DFT results

Task: estimate the DFT-r2SCAN result for a neutral Al vacancy (4-fold site) in La2Zn5Al3 (P-4m2) (40-atom cell, from the pure elements).
Answer: defect formation energy 1.40 eV

Task: estimate the DFT-HSE06 result for a neutral Co vacancy in HfCoGe (P4/nmm) (24-atom cell, from the pure elements) (remark: doubtful: it includes the strain energy of another functional's geometry).
Answer: defect formation energy 0.98 eV

Q: What does DFT-HSE06 give for a neutral Ga-on-Sb antisite defect (GaSb) (site 3 of 8) in ordered Ga0.125Al0.875Sb (Cm) (supercell size: 32 atoms, reference: pure elements) (remark: doubtful: it includes the strain energy of another functional's geometry)?
A: The defect formation energy is 2.47 eV.

Q: What does DFT-HSE06 give for a neutral Au monovacancy (VAu) (site 3 of 3) in Sr2Au4ZnGe3 (P-4m2) (supercell size: 30 atoms, reference: pure elements) (remark: doubtful: it includes the strain energy of another functional's geometry)?
A: The defect formation energy is 1.22 eV.